First-principles data

Task: estimate the r²SCAN result for an O atom (neighbours Zn at 1.91 Å (which has 2 O), Zn at 2.00 Å (4 O), Zn at 2.03 Å (5 O), Zn at 2.05 Å (4 O); 3.24 Å from the defect) at an O vacancy holding one H (charge 0; as H on metal; the missing O was bonded to 2 Ga and 2 Zn; nearest metals Zn at 1.9 Å, Ga at 2.1 Å, Ga at 2.1 Å, Zn at 2.3 Å and Zn at 3.2 Å) in amorphous ternary oxide containing gallium and zinc in a mole ratio of 1 to 1 (remark: a learned potential made the glass; this form is never the stable one in HSE06).
Answer: integrated s spin density within the atom's PAW sphere 0.004 electrons and p-orbital spin population in the atom's PAW sphere 0.060 electrons

Q: What does LAK on r²SCAN geometries give for a Zn atom (neighbours O at 1.86, 1.91, 2.05 and 2.06 Å; nearest metal Zn at 2.71 Å; 4.7 Å from the defect) at an O vacancy (charge +1; the missing O was bonded to 4 Zn; nearest metals Zn at 1.7 Å, Zn at 2.0 Å, Zn at 2.4 Å, Zn at 2.5 Å and Zn at 3.4 Å) in amorphous In-Zn oxide (In:Zn = 1:3) (remark: a learned potential made the glass; this form is never the stable one in HSE06)?
A: The integrated s spin density within the atom's PAW sphere is 0.004 electrons, the p-orbital spin population in the atom's PAW sphere is 0.004 electrons and the on-site d spin population (PAW sphere) is 0.002 electrons.

Task: estimate the HSE06 on r²SCAN geometries result for an H atom (neighbours Zn at 1.76 Å (which has 4 O); nearest O at 2.31 and 2.54 Å) with the most spin in its sphere at interstitial H (charge 0; as H on metal; nearest metals Zn at 1.8 Å, Zn at 2.4 Å, Zn at 2.4 Å, Zn at 2.7 Å and Zn at 3.1 Å) in amorphous 1:1:2 indium-gallium-zinc oxide (remark: a learned potential made the glass; this form is never the stable one in HSE06).
Answer: integrated s spin density within the atom's PAW sphere 0.273 electrons

Task: estimate the LAK on r²SCAN geometries result for an O atom (neighbours Zn at 1.86 Å (which has 3 O), Zn at 1.92 Å (4 O), In at 2.11 Å (5 O); 3.58 Å from the defect) at an O vacancy (charge +1; the missing O was bonded to 2 Ga and 1 Zn; nearest metals Ga at 1.8 Å, Ga at 1.8 Å, Zn at 2.1 Å, Zn at 2.9 Å and Zn at 3.6 Å) in low-density amorphous InGaZnO4 (5.24 g/cm³) (remark: a learned potential made the glass; the structure isn't a minimum in HSE06; this form is never the stable one in HSE06).
Answer: integrated s spin density within the atom's PAW sphere 0.004 electrons and p-orbital spin population in the atom's PAW sphere 0.062 electrons

Q: What does HSE06 on r²SCAN geometries give for an In atom (neighbours O at 2.12, 2.15, 2.23, 2.23, 2.24 and 2.33 Å; nearest metal Zn at 2.89 Å; 4.93 Å from the defect) at an O vacancy (charge +1; the missing O was bonded to 1 In, 1 Ga and 1 Zn; nearest metals Ga at 1.6 Å, In at 2.3 Å, Zn at 2.6 Å, Ga at 3.4 Å and Zn at 3.5 Å) in amorphous In-Ga-Zn oxide (In:Ga:Zn = 2:1:1) (remark: a learned potential made the glass; this form is never the stable one in HSE06)?
A: The integrated s spin density within the atom's PAW sphere is 0.002 electrons, the p-orbital spin population in the atom's PAW sphere is 0.001 electrons and the on-site d spin population (PAW sphere) is 0.001 electrons.

Q: What does r²SCAN give for an O atom (neighbours Ga at 1.88 Å (which has 3 O), Ga at 1.88 Å (4 O), Zn at 1.96 Å (4 O); 2.75 Å from the defect) at an O vacancy (charge +1; the missing O was bonded to 3 In and 1 Ga; nearest metals Ga at 1.8 Å, In at 2.4 Å, In at 2.5 Å, In at 2.6 Å and Zn at 3.0 Å) in amorphous 1:3:2 indium-gallium-zinc oxide (remark: a learned potential made the glass; this form is never the stable one in HSE06)?
A: The integrated s spin density within the atom's PAW sphere is 0.008 electrons and the p-orbital spin population in the atom's PAW sphere is 0.045 electrons.

Q: What does r²SCAN give for an O atom (neighbours Ga at 1.91 Å (which has 5 O), Zn at 1.92 Å (4 O), In at 2.06 Å (5 O); 2.33 Å from the defect) at interstitial H (charge 0; as H on metal; nearest metals Zn at 1.7 Å, Zn at 1.8 Å, In at 2.9 Å, In at 3.3 Å and In at 3.5 Å) in amorphous In-Ga-Zn oxide (In:Ga:Zn = 2:1:2) (remark: a learned potential made the glass; the structure isn't a minimum in HSE06; this form is never the stable one in HSE06)?
A: The integrated s spin density within the atom's PAW sphere is 0.006 electrons and the p-orbital spin population in the atom's PAW sphere is 0.112 electrons.

Q: What does LAK on r²SCAN geometries give for an In atom (neighbours O at 2.11, 2.15, 2.16 and 2.22 Å; nearest metal In at 3.02 Å; 3.68 Å from the defect) with the most spin in its sphere at an O vacancy holding one H (charge 0; as H on metal; the missing O was bonded to 3 In and 1 Zn; nearest metals In at 2.0 Å, In at 2.1 Å, Zn at 2.4 Å, Zn at 3.2 Å and Zn at 3.2 Å) in amorphous 2:1:3 indium-gallium-zinc oxide (remark: a learned potential made the glass; it may ionize in a larger cell; this form is never the stable one in HSE06)?
A: The integrated s spin density within the atom's PAW sphere is 0.099 electrons, the p-orbital spin population in the atom's PAW sphere is 0.050 electrons and the on-site d spin population (PAW sphere) is 0.004 electrons.

Task: estimate the HSE06 on r²SCAN geometries result for an O atom (neighbours Ga at 1.84 Å (which has 3 O), Ga at 1.91 Å (4 O), In at 2.27 Å (6 O); 2.16 Å from the defect) at an O vacancy (charge +1; the missing O was bonded to 1 In and 2 Ga; nearest metals Ga at 1.7 Å, Ga at 2.2 Å, In at 2.2 Å, In at 3.2 Å and Ga at 3.2 Å) in amorphous ternary oxide containing indium and gallium in a mole ratio of 3 to 1 (remark: a learned potential made the glass; this form is never the stable one in HSE06).
Answer: integrated s spin density within the atom's PAW sphere 0.006 electrons and p-orbital spin population in the atom's PAW sphere 0.060 electrons

Task: estimate the r²SCAN result for an O atom (neighbours Ga at 1.85 Å (which has 4 O), Zn at 1.90 Å (3 O), Zn at 1.98 Å (4 O); 3.45 Å from the defect) at an O vacancy holding one H (charge 0; as H on metal; the missing O was bonded to 4 Zn; nearest metals Zn at 1.9 Å, Zn at 1.9 Å, Zn at 1.9 Å, Zn at 2.7 Å and Zn at 2.9 Å) in amorphous Ga-Zn oxide (Ga:Zn = 1:5) (remark: a learned potential made the glass; it may ionize in a larger cell; this form is never the stable one in HSE06).
Answer: integrated s spin density within the atom's PAW sphere 0.007 electrons and p-orbital spin population in the atom's PAW sphere 0.064 electrons

Task: estimate the r²SCAN result for an O atom (neighbours Zn at 1.93 Å (which has 3 O), Zn at 1.96 Å (4 O), Zn at 1.98 Å (4 O), In at 2.35 Å (6 O); 2.64 Å from the defect) at interstitial H (charge 0; as H on metal; nearest metals Zn at 1.8 Å, Zn at 1.8 Å, In at 3.0 Å, In at 3.1 Å and Zn at 3.2 Å) in amorphous In-Zn oxide (In:Zn = 1:2) (remark: a learned potential made the glass; the structure isn't a minimum in HSE06; this form is never the stable one in HSE06).
Answer: integrated s spin density within the atom's PAW sphere 0.002 electrons and p-orbital spin population in the atom's PAW sphere 0.079 electrons

Task: estimate the LAK on r²SCAN geometries result for an In atom (neighbours O at 2.10, 2.13, 2.13, 2.20, 2.26 and 2.34 Å; nearest metal Zn at 3.07 Å; 4.94 Å from the defect) at an O vacancy (charge +1; the missing O was bonded to 1 In and 2 Zn; nearest metals Zn at 1.8 Å, In at 1.8 Å, Zn at 1.9 Å, Ga at 3.5 Å and Ga at 3.7 Å) in amorphous 1:2:1 indium-gallium-zinc oxide (remark: a learned potential made the glass; this form is never the stable one in HSE06).
Answer: integrated s spin density within the atom's PAW sphere 0.002 electrons, p-orbital spin population in the atom's PAW sphere 0.001 electrons and on-site d spin population (PAW sphere) 0.000 electrons